Within DFT (r2SCAN), a sheet of Ge2O3 is found to have an ionization potential of 6.26 eV.